Calculated properties

Crystal, Symmetry, Method, Result
HgZnSe2, Pmn21, r2SCAN+rVV10, electron effective mass along a 0.049 m0; electron effective mass along the b axis 0.068 m0; conduction-band effective mass along c 0.074 m0
Sn2Sb2Te5, "P-3m1, No. 164", r2SCAN+rVV10, in-plane electron effective mass m*_ab 0.13 m0; conduction-band effective mass along c 0.65 m0